DFT results

formula, symmetry, system, theory, result
(010) monoclinic BiS2Sc surface, C2/c, t_film = 9.1 Å, r2SCAN meta-GGA, "near-Fermi-level density of states (DOS, window half-width ≈ 0.4 eV) 0.215 states/eV per atom"
orthorhombic Cu5PtSc6, Cmmm, -, DFT (PBEsol), "near-Fermi-level density of states (DOS, window half-width ≈ 0.4 eV) 0.751 states/eV per atom"
tetragonal Cu2GeLaSi, I4mm, -, DFT (PBEsol), "near-Fermi-level density of states (DOS, window half-width ≈ 0.4 eV) 0.282 states/eV per atom"
tetragonal Au3MoPd12, P4/mmm, -, r2SCAN meta-GGA, "near-Fermi-level density of states (DOS, window half-width ≈ 0.4 eV) 1.015 states/eV per atom"
triclinic Hf3Te, P1, "Hf_Te^{0} center, supercell of 32 atoms", HSE06 hybrid DFT, "near-Fermi-level density of states (DOS, window half-width ≈ 0.4 eV) 0.515 states/eV per atom"
hexagonal Au2MgY, P63/mmc, "Mn_Mg center, 1-in-8 replacement", HSEsol, "near-Fermi-level density of states (DOS, window half-width ≈ 0.4 eV) 0.446 states/eV per atom; spin polarization near the Fermi level 0.20 %; total spin magnetic moment of the cell 4.219 μB; maximum local spin moment 4.543 μB"
rhombohedral TlY3, R-3m, "In_Tl center, +0.75% biaxial strain in the (111) plane, 1/9 doping", HSE06 hybrid DFT, "near-Fermi-level density of states (DOS, window half-width ≈ 0.4 eV) 1.149 states/eV per atom"
monoclinic Mo2Nb5Ti5, C2/m, "substitutional vanadium on the Nb site (next to 2 Mo, 4 Nb and 8 Ti), dopant: V, 20%", BLYP, "near-Fermi-level density of states (DOS, window half-width ≈ 0.4 eV) 1.468 states/eV per atom"
orthorhombic Co5NbRuW, Pmm2, "v_W^{0} center, supercell of 32 atoms", r2SCAN meta-GGA, "near-Fermi-level density of states (DOS, window half-width ≈ 0.4 eV) 1.072 states/eV per atom"
tetragonal AuPt3Zn2, P4/mmm, "v_Pt^{0} center (next to 4 Au, 4 Pt and 4 Zn), supercell of 24 atoms", r2SCAN meta-GGA, "near-Fermi-level density of states (DOS, window half-width ≈ 0.4 eV) 0.303 states/eV per atom"
rhombohedral C2NbTa, R3m, "P_C center (site 3 of 8), dopant: P, 12.5%", DFT (PBEsol), "near-Fermi-level density of states (DOS, window half-width ≈ 0.4 eV) 0.365 states/eV per atom"
YIrO4, P21/c, -, MS-PBEl, "near-Fermi-level density of states (DOS, window half-width ≈ 0.4 eV) 0.574 states/eV per atom"
tetragonal Pd3Ti, I4/mmm, "Cu_Pd center (site 2 of 2), 1-in-24 replacement", r2SCAN meta-GGA, "near-Fermi-level density of states (DOS, window half-width ≈ 0.4 eV) 0.522 states/eV per atom"
Cr3C, Pnma, -, r2SCAN meta-GGA, "near-Fermi-level density of states (DOS, window half-width ≈ 0.4 eV) 0.765 states/eV per atom"
Ca4Al3Si, Pmm2, -, HSE06 hybrid DFT, "near-Fermi-level density of states (DOS, window half-width ≈ 0.4 eV) 0.456 states/eV per atom"
rhombohedral Nb3Pt2Zr3, R32, -, r2SCAN-L, "near-Fermi-level density of states (DOS, window half-width ≈ 0.4 eV) 0.807 states/eV per atom"